DFT results

At the r²SCAN+U with independent particles and HSE06's gap level, AgMnF3 (space group Cmcm) (gap: HSE06, wavelength: 589, thickness: 500) shows a high-frequency dielectric constant ε_∞ in the independent-particle approximation of 2.76.